{"formula": "Ag5In2Sn2", "sg": "P-1", "xc": "HSE06", "remark": "doubtful: it includes the strain energy of another functional's geometry", "enthalpy of formation [eV atom⁻¹]": 0.04}
{"formula": "Ca2Au3Zn6", "sg": "P-62m", "xc": "vdW-DF3-opt1", "remark": "doubtful: it includes the strain energy of another functional's geometry", "enthalpy of formation [eV atom⁻¹]": -0.41}
{"formula": "RhCo4Pt3", "sg": "C2/m", "xc": "GAM", "remark": "doubtful: it includes the strain energy of another functional's geometry", "enthalpy of formation [eV atom⁻¹]": -0.01}
{"formula": "HgZn2Te3", "sg": "Imm2", "xc": "HSE06", "enthalpy of formation [eV atom⁻¹]": -0.50}